H-free amorphous silicon oxycarbide with 9 at.% C (Si₄₂C₁₀O₆₄ model), reaction Si-O + CH3OH → Si-OCH3 + H-O of one molecule with one Si-O bond, site selected as typical, Si–O distance 1.67 Å, first shell of 3 O and 1 C for the attacked Si and 2 Si for the leaving O, Si–O–Si = 131°
functional: r2SCAN+rVV10
remark: this method missed its lab check on reaction energies; the glass is a bond-switching model
free energy of reaction (each gas at 1 bar, 25 °C): 1.16 eV
free energy of reaction (each gas at 1 bar, 400 °C): 1.92 eV
free energy of reaction (each gas at 1 bar, 900 °C): 2.89 eV

a free-standing (001) film of 6 cation layers cut from monoclinic (P21/c) ZrO2, 2×1 cell, bare, doped with 1 Ti for Zr per 54 Å² cell, dopants in the outermost cation layer
functional: PBEsol on r2SCAN+rVV10 geometries
remark: not checked against measurements
solution energy (taking up rutile TiO2 and giving off monoclinic ZrO2): -0.583 eV per Ti
change on doping in the vacuum-level step (face near the dopants minus far face): -0.09 eV

bare rutile SnO2(110), etch step *OH + *OH → *O + H2O(g) (H2O forming from OH and a neighbouring OH; once the site has reacted with 2 HBr), 1.29 nm² cell
functional: r2SCAN+rVV10
remark: not checked against measurements; sensitive to the slab's thickness; the initial surface may have a lower form
reaction energy (to the separated products): 2.57 eV
reaction energy (to the adsorbed products, before desorption): 1.66 eV

gaseous Ru(Me-amd)2(CO)2, name: dicarbonylbis(N,N'-dimethylacetamidinato)ruthenium
functional: G0W0@ωB97X-D3(BJ)//ωB97X-D3(BJ)
remark: not checked against measurements
binding energy of occupied level 7 (counted from the highest, with levels of like energy grouped): 11.5 eV
binding energy of occupied level 8 (counted from the highest, with levels of like energy grouped): 11.6 eV
binding energy of occupied level 9 (counted from the highest, with levels of like energy grouped): 11.8 eV
binding energy of occupied level 10 (counted from the highest, with levels of like energy grouped): 13.5 eV
binding energy of occupied level 11 (counted from the highest, with levels of like energy grouped): 13.8 eV
binding energy of occupied level 12 (counted from the highest, with levels of like energy grouped): 14.3 eV

polar orthorhombic (Pca21) HfO2 with Y on 6.25% of the cation sites and compensating vacancies on 1.56% of the O sites, clamped to the polar phase's (111) plane at -3% biaxial strain, in its own lowest orientation, one quasi-random Hf30Y2O63 cell
functional: DFT (LDA)
remark: not checked against measurements
energy relative to the polar Pca21 film: -1.7 meV per formula unit

clean AlAs(110), band of the C-C stretch of CH3 bonded to C (mixed with the rock of CH3 bonded to C; the higher in wavenumber of 2 such; 2 modes per cell) at the reacting site after the step AsH2C(CH3)3(g) → AsHC(CH3)3* + H* (at two bonded surface atoms (bare Al and bare As)), 1.4 nm² cell
functional: DFT-PBEsol
remark: the product may have lower forms
mean length of the stretching bonds: 1.522 Å

amorphous Ga-Zn oxide (Ga:Zn = 2:1), Ga atom (bonded to 4 O at 1.82 to 1.93 Å), defect-free, quenched sample 6
functional: LAK on r2SCAN geometries
remark: such values missed their lab check; a learned potential made the glass
quadrupole coupling C_Q of ⁷¹Ga: -20.7 MHz

gaseous In(NH2)3, name: triamidoindium
functional: G0W0@ωB97X-D3(BJ)//ωB97X-D3(BJ)
remark: not checked against measurements
binding energy of occupied level 2 (counted from the highest, with levels of like energy grouped): 10.2 eV
binding energy of occupied level 3 (counted from the highest, with levels of like energy grouped): 12.0 eV
binding energy of occupied level 4 (counted from the highest, with levels of like energy grouped): 14.7 eV
binding energy of occupied level 5 (counted from the highest, with levels of like energy grouped): 15.9 eV
binding energy of occupied level 6 (counted from the highest, with levels of like energy grouped): 23.7 eV
binding energy of occupied level 7 (counted from the highest, with levels of like energy grouped): 24.2 eV

aqueous [Ru(C3H4N2)2(OH)(H2O)3]²⁺, octahedral, doublet, ligand bound by 2 ring N, protonated at ring N ×2; ligand, in any protonation state: pyrazole
functional: ωB97M-V/SMD//B3LYP-D4 with no outer waters
lowest Wiberg bond order from Ru to the ligand's ring N: 0.47
highest Wiberg bond order from Ru to the ligand's ring N: 0.52
Wiberg bond order from Ru to hydroxide: 0.76
lowest Wiberg bond order from Ru to water: 0.26
highest Wiberg bond order from Ru to water: 0.29

bare tetragonal SrTiO3(001), SrO-ended, ordered monolayer of the phosphonic acid C8H19O3P (R-PO(OH)2 → RPO3H* + H*, R = octyl, H* on a surface anion)
functional: BEEF-vdW on rev-vdW-DF2 geometries
remark: not checked against measurements; a small difference, which magnifies errors; at one density or more, protons moved, so the layer isn't quite the equation's product; at one density or more, includes a rearrangement of the surface
reaction energy per added molecule (on going from 2.20 to 3.30 per nm², negative if favourable): -2.5 eV

TaCl₅* → TaCl₄* + Cl* on Al₃Ta(110), Al-terminated, 5.0 C₂H₅ nm⁻² precoverage, A = 1.4 nm²
functional: harmonic transition-state theory on RPBE//rev-vdW-DF2
remark: the layer rearranges into a higher form than its reference, and a lower one may exist; no saddle was found on the path; may be too fast, as any rise to the separated fragments isn't counted
log10 of the reaction probability per collision from the gas (300 °C, if the layer doesn't block it): -15.4

amorphous In-Ga-Zn oxide (In:Ga:Zn = 10:1:1), O atom (bonded to 2 In, 1 Ga and 1 Zn; 3.01 Å from the defect) at an O vacancy holding one H (charge +1; as H on metal; the missing O was bonded to 2 In and 1 Ga; nearest metals Ga at 2.0 Å, In at 2.3 Å, In at 2.7 Å, Zn at 3.7 Å and Ga at 3.8 Å)
functional: DFT-r2SCAN
remark: not checked against measurements; a learned potential made the glass; without the cell's charged background, about 0.2 eV higher per unit of positive charge; with the core hole its sign may differ
initial-state O 1s binding-energy shift (relative to its element's mean in the defect-free film): 1.09 eV
initial-state O 1s binding-energy shift (relative to the same atom without the defect): 0.10 eV